| Formula | Case | Functional | Remark | W 4f7/2 binding energy (referenced to the Fermi level, calibrated to one measured line) [eV] | W 4f7/2 BE shift from the substrate signal [eV] | W 4f7/2 initial-state shift vs. the substrate line [eV] | Core-hole screening contribution to the W 4f7/2 BE shift relative to the substrate signal [eV] |
|---|---|---|---|---|---|---|---|
| pristine W(110) | surface W atom (bonded to 10 W, and to F of the adsorbate; 0.1 Å above the adsorbate-free surface's top heavy atom; one of 3 alike) beside intact adsorbed WF6, coverage 0.88 per nm² | r2SCAN ΔSCF on r2SCAN+rVV10 geometries | its lab check passed, but had no case like this; at best metastable, as a reacted form is lower | 31.51 | 0.12 | 0.26 | -0.14 |